crystal, symmetry, theory, orientation-averaged ρλ product [10⁻¹⁶ Ω m²], resistivity–mean free path product in the basal plane [10⁻¹⁶ Ω m²], ρ_0 × λ (∥ c) [10⁻¹⁶ Ω m²], Poisson's ratio from the Hill-averaged bulk and shear moduli, longitudinal sound speed in the polycrystalline material [km s⁻¹], aggregate shear-wave velocity V_S [km s⁻¹]
rhombohedral AsCTa2, #160, PBEsol, 10.03, 10.39, 9.364, 0.268, 5.533, 3.116
tetragonal Sc2ZnZr, #99, PBEsol, 14.27, 13.13, 17.27, 0.311, 4.832, 2.532
tetragonal ScY2Zn, #99, PBEsol, 20.05, 16.68, 33.67, 0.261, 4.364, 2.481
tetragonal CaLaZn, #107, PBEsol, 23.22, 16.18, 179.3, 0.231, 3.608, 2.135